When CsClF2 (010) (C2/m) (12.1 Å film) is calculated with hybrid DFT (HSE06), the EA is 1.7 eV.
We ran BLYP on Ca2Mg2Cu (R-3m) and found that its calculated Eg is 0.0 eV.